[LAK on r2SCAN geometries] low-density a-InGaZnO4 (ρ = 5.53 g/cm³), O atom (bonded to 2 Ga and 1 Zn at 1.83 to 2.02 Å), quenched sample no. 3, free of defects (remark: such values missed their lab check; a learned potential made the glass): quadrupole coupling C_Q of ¹⁷O = 3.41 MHz